Computed values

NdHI2 [R3m], on the lattice of LaHI2 | HSE06+D3(BJ) | maximum site-projected spin moment 2.848 μ_B
NiSc3 [Cmcm], -3% biaxial strain in the (001) plane | PBEsol | volume 19 Å^3/atom